DFT results

When ZrPt$_{2}$Ba$_{3}$O$_{9}$ (No. 194) is calculated with DFT (r2SCAN), the rms thermal displacement of O atoms parallel to c at 298 K is 0.096 angstrom and the root mean square atomic displacement (O, ⊥ c, 298 K) is 0.093 angstrom.

When TaRhNiO$_{6}$ (No. 102) is calculated with r2SCAN+U, the rms thermal displacement of O atoms parallel to c at 298 K is 0.068 angstrom and the root mean square atomic displacement (O, ⊥ c, 298 K) is 0.076 angstrom.

We ran DFT (r2SCAN) on calcium ferrite-type strontium indate and found that its Sr a-axis RMS displacement at 298 K is 0.074 angstrom, its square root of the b-axis mean-square displacement of Sr at 298 K is 0.069 angstrom, its rms thermal displacement of Sr atoms parallel to c at 298 K is 0.077 angstrom, its In a-axis RMS displacement at 298 K is 0.066 angstrom, its square root of the b-axis mean-square displacement of In at 298 K is 0.061 angstrom and its rms thermal displacement of In atoms parallel to c at 298 K is 0.062 angstrom.

We ran DFT (r2SCAN) on TlBS$_{2}$ (No. 166) and found that its rms thermal displacement of Tl atoms parallel to c at 298 K is 0.194 angstrom, its root mean square atomic displacement (Tl, ⊥ c, 298 K) is 0.163 angstrom, its rms thermal displacement of B atoms parallel to c at 298 K is 0.121 angstrom, its root mean square atomic displacement (B, ⊥ c, 298 K) is 0.111 angstrom, its rms thermal displacement of S atoms parallel to c at 298 K is 0.125 angstrom and its root mean square atomic displacement (S, ⊥ c, 298 K) is 0.117 angstrom.

We ran DFT (r2SCAN) on potassium lutetium double phosphate (No. 11) and found that its K a-axis RMS displacement at 298 K is 0.139 angstrom, its square root of the b-axis mean-square displacement of K at 298 K is 0.129 angstrom, its rms thermal displacement of K atoms parallel to c at 298 K is 0.106 angstrom, its Lu a-axis RMS displacement at 298 K is 0.085 angstrom, its square root of the b-axis mean-square displacement of Lu at 298 K is 0.069 angstrom and its rms thermal displacement of Lu atoms parallel to c at 298 K is 0.072 angstrom.

When AgGa3As2Se2 (P-4m2) is calculated with DFT (r2SCAN), the rms thermal displacement of Ag atoms parallel to c at 298 K is 0.146 angstrom, the root mean square atomic displacement (Ag, ⊥ c, 298 K) is 0.198 angstrom, the rms thermal displacement of Ga atoms parallel to c at 298 K is 0.102 angstrom, the root mean square atomic displacement (Ga, ⊥ c, 298 K) is 0.098 angstrom, the rms thermal displacement of As atoms parallel to c at 298 K is 0.093 angstrom and the root mean square atomic displacement (As, ⊥ c, 298 K) is 0.088 angstrom.

When LiEuP4O12 (C2/c) is calculated with DFT (r2SCAN), the Li a-axis RMS displacement at 298 K is 0.123 angstrom, the square root of the b-axis mean-square displacement of Li at 298 K is 0.102 angstrom, the rms thermal displacement of Li atoms parallel to c at 298 K is 0.119 angstrom, the Eu a-axis RMS displacement at 298 K is 0.091 angstrom, the square root of the b-axis mean-square displacement of Eu at 298 K is 0.079 angstrom and the rms thermal displacement of Eu atoms parallel to c at 298 K is 0.083 angstrom.

We ran r2SCAN+U on Na$_{2}$CaVO$_{9}$P$_{2}$ (No. 62) and found that its V a-axis RMS displacement at 298 K is 0.063 angstrom, its square root of the b-axis mean-square displacement of V at 298 K is 0.069 angstrom, its rms thermal displacement of V atoms parallel to c at 298 K is 0.070 angstrom, its P a-axis RMS displacement at 298 K is 0.064 angstrom, its square root of the b-axis mean-square displacement of P at 298 K is 0.066 angstrom and its rms thermal displacement of P atoms parallel to c at 298 K is 0.064 angstrom.

We ran DFT (r2SCAN) on SrSc$_{3}$B$_{4}$O$_{12}$ (No. 155) and found that its rms thermal displacement of Sr atoms parallel to c at 298 K is 0.097 angstrom, its root mean square atomic displacement (Sr, ⊥ c, 298 K) is 0.098 angstrom, its rms thermal displacement of Sc atoms parallel to c at 298 K is 0.083 angstrom, its root mean square atomic displacement (Sc, ⊥ c, 298 K) is 0.073 angstrom, its rms thermal displacement of B atoms parallel to c at 298 K is 0.087 angstrom and its root mean square atomic displacement (B, ⊥ c, 298 K) is 0.074 angstrom.

When Fe$_{2}$Ba$_{3}$O$_{6}$ (No. 139) is calculated with r2SCAN+U, the rms thermal displacement of Ba atoms parallel to c at 298 K is 0.078 angstrom, the root mean square atomic displacement (Ba, ⊥ c, 298 K) is 0.078 angstrom, the rms thermal displacement of Fe atoms parallel to c at 298 K is 0.071 angstrom, the root mean square atomic displacement (Fe, ⊥ c, 298 K) is 0.070 angstrom, the rms thermal displacement of O atoms parallel to c at 298 K is 0.094 angstrom and the root mean square atomic displacement (O, ⊥ c, 298 K) is 0.087 angstrom.

We ran r2SCAN+rVV10 on Sn$_{2}$Sr$_{5}$As$_{6}$ (No. 55) and found that its Sr a-axis RMS displacement at 298 K is 0.104 angstrom, its square root of the b-axis mean-square displacement of Sr at 298 K is 0.101 angstrom, its rms thermal displacement of Sr atoms parallel to c at 298 K is 0.108 angstrom, its Sn a-axis RMS displacement at 298 K is 0.094 angstrom, its square root of the b-axis mean-square displacement of Sn at 298 K is 0.095 angstrom and its rms thermal displacement of Sn atoms parallel to c at 298 K is 0.093 angstrom.

When FeCoNiF$_{6}$ (No. 102) is calculated with r2SCAN+U, the rms thermal displacement of Ni atoms parallel to c at 298 K is 0.072 angstrom, the root mean square atomic displacement (Ni, ⊥ c, 298 K) is 0.079 angstrom, the rms thermal displacement of Co atoms parallel to c at 298 K is 0.072 angstrom, the root mean square atomic displacement (Co, ⊥ c, 298 K) is 0.082 angstrom, the rms thermal displacement of Fe atoms parallel to c at 298 K is 0.074 angstrom and the root mean square atomic displacement (Fe, ⊥ c, 298 K) is 0.083 angstrom.

When Ba4Fe2WMoO12 (C2) is calculated with r2SCAN+U, the W a-axis RMS displacement at 298 K is 0.057 angstrom, the square root of the b-axis mean-square displacement of W at 298 K is 0.056 angstrom, the rms thermal displacement of W atoms parallel to c at 298 K is 0.057 angstrom, the Mo a-axis RMS displacement at 298 K is 0.059 angstrom, the square root of the b-axis mean-square displacement of Mo at 298 K is 0.059 angstrom and the rms thermal displacement of Mo atoms parallel to c at 298 K is 0.059 angstrom.

When LaSeCl (Pnma) is calculated with r2SCAN+rVV10, the La a-axis RMS displacement at 298 K is 0.088 angstrom, the square root of the b-axis mean-square displacement of La at 298 K is 0.084 angstrom, the rms thermal displacement of La atoms parallel to c at 298 K is 0.089 angstrom, the Se a-axis RMS displacement at 298 K is 0.088 angstrom, the square root of the b-axis mean-square displacement of Se at 298 K is 0.090 angstrom and the rms thermal displacement of Se atoms parallel to c at 298 K is 0.092 angstrom.

When cesium fluorosulfate (No. 14) is calculated with DFT (r2SCAN), the O a-axis RMS displacement at 298 K is 0.205 angstrom, the square root of the b-axis mean-square displacement of O at 298 K is 0.210 angstrom, the rms thermal displacement of O atoms parallel to c at 298 K is 0.212 angstrom, the F a-axis RMS displacement at 298 K is 0.247 angstrom, the square root of the b-axis mean-square displacement of F at 298 K is 0.223 angstrom and the rms thermal displacement of F atoms parallel to c at 298 K is 0.280 angstrom.

When GaFeLa$_{3}$S$_{7}$ (No. 173) is calculated with DFT (r2SCAN), the rms thermal displacement of S atoms parallel to c at 298 K is 0.100 angstrom and the root mean square atomic displacement (S, ⊥ c, 298 K) is 0.098 angstrom.

We ran DFT (r2SCAN) on RhScMgO$_{4}$ (No. 74) and found that its Mg a-axis RMS displacement at 298 K is 0.075 angstrom, its square root of the b-axis mean-square displacement of Mg at 298 K is 0.069 angstrom, its rms thermal displacement of Mg atoms parallel to c at 298 K is 0.077 angstrom, its Sc a-axis RMS displacement at 298 K is 0.062 angstrom, its square root of the b-axis mean-square displacement of Sc at 298 K is 0.074 angstrom and its rms thermal displacement of Sc atoms parallel to c at 298 K is 0.074 angstrom.

We ran r2SCAN+U on BaNiTeO6 (P312) and found that its rms thermal displacement of O atoms parallel to c at 298 K is 0.093 angstrom and its root mean square atomic displacement (O, ⊥ c, 298 K) is 0.085 angstrom.

When Ga$_{2}$CaAs$_{2}$ (No. 194) is calculated with DFT (r2SCAN), the rms thermal displacement of Ca atoms parallel to c at 298 K is 0.106 angstrom, the root mean square atomic displacement (Ca, ⊥ c, 298 K) is 0.097 angstrom, the rms thermal displacement of Ga atoms parallel to c at 298 K is 0.093 angstrom, the root mean square atomic displacement (Ga, ⊥ c, 298 K) is 0.095 angstrom, the rms thermal displacement of As atoms parallel to c at 298 K is 0.093 angstrom and the root mean square atomic displacement (As, ⊥ c, 298 K) is 0.085 angstrom.

When In$_{2}$Ti$_{2}$N (No. 166) is calculated with DFT (r2SCAN), the rms thermal displacement of Ti atoms parallel to c at 298 K is 0.066 angstrom, the root mean square atomic displacement (Ti, ⊥ c, 298 K) is 0.066 angstrom, the rms thermal displacement of In atoms parallel to c at 298 K is 0.076 angstrom, the root mean square atomic displacement (In, ⊥ c, 298 K) is 0.093 angstrom, the rms thermal displacement of N atoms parallel to c at 298 K is 0.073 angstrom and the root mean square atomic displacement (N, ⊥ c, 298 K) is 0.067 angstrom.

We ran DFT (r2SCAN) on Cu2GaF6 (Pnnm) and found that its F a-axis RMS displacement at 298 K is 0.143 angstrom, its square root of the b-axis mean-square displacement of F at 298 K is 0.120 angstrom and its rms thermal displacement of F atoms parallel to c at 298 K is 0.132 angstrom.

When AlCo$_{2}$O$_{4}$ (No. 74) is calculated with r2SCAN+U, the O a-axis RMS displacement at 298 K is 0.062 angstrom, the square root of the b-axis mean-square displacement of O at 298 K is 0.063 angstrom and the rms thermal displacement of O atoms parallel to c at 298 K is 0.063 angstrom.

We ran DFT (r2SCAN) on lanthanum oxyorthosilicate (No. 15) and found that its O a-axis RMS displacement at 298 K is 0.106 angstrom, its square root of the b-axis mean-square displacement of O at 298 K is 0.107 angstrom and its rms thermal displacement of O atoms parallel to c at 298 K is 0.104 angstrom.

When Ba$_{3}$SeS$_{2}$ (No. 71) is calculated with r2SCAN+rVV10, the Ba a-axis RMS displacement at 298 K is 0.101 angstrom, the square root of the b-axis mean-square displacement of Ba at 298 K is 0.103 angstrom, the rms thermal displacement of Ba atoms parallel to c at 298 K is 0.101 angstrom, the Se a-axis RMS displacement at 298 K is 0.106 angstrom, the square root of the b-axis mean-square displacement of Se at 298 K is 0.102 angstrom and the rms thermal displacement of Se atoms parallel to c at 298 K is 0.105 angstrom.